With LAK on r²SCAN geometries, we obtain for a Zn atom (bonded to 4 O; 3.03 Å from the defect) at an O vacancy (charge 0; the missing O was bonded to 2 In and 1 Zn; nearest metals In at 2.0 Å, Zn at 2.3 Å, In at 2.6 Å, Zn at 2.6 Å and In at 3.0 Å) in amorphous In-Ga-Zn oxide (In:Ga:Zn = 2:1:3) (remark: such values missed their lab check; a learned potential made the glass; it may ionize in a larger cell) a quadrupole coupling C_Q of ⁶⁷Zn of 19.7 MHz. With ωB97M-V/SMD//B3LYP-D4, we obtain for Si–O bond cleavage in SiF$_3$-OSi(OH)$_3$ (a cluster model of SiO$_2$) by HF$_2$⁻ in aqueous solution (1 explicit waters beyond the reactants, c(etchant) = 1 mol/L, associative) (remark: this method missed its lab check; with so few waters the barrier may be far off) a Gibbs energy barrier at 25 °C (largest rise from the reactants or any minimum reached first) of 32.4 kJ/mol and a log10 of the Eyring rate per bond in s⁻¹ (25 °C, 1 mol/L of etchant) of 7.1. Calculations on V$_{O}$-mediated S$_{O}$ diffusion in theta-Al$_2$O$_3$ (path: the lowest for long-range travel along one line, charge +2) with r2SCAN (remark: not checked against measurements) yield a migration barrier of 2.23 eV. With r2SCAN, we obtain for an O atom (bonded to 3 In and 1 Zn; to 3 In without the defect; 3.05 Å from the defect) at an O vacancy (charge 0; the missing O was bonded to 4 In; nearest metals In at 1.9 Å, In at 2.3 Å, In at 2.5 Å, In at 2.7 Å and Zn at 3.1 Å) in amorphous In-Zn oxide (In:Zn = 5:1) (remark: such values missed their lab check; a learned potential made the glass; it may ionize in a larger cell) a quadrupole coupling C_Q of ¹⁷O of -2.98 MHz and a field-gradient asymmetry η of 0.28.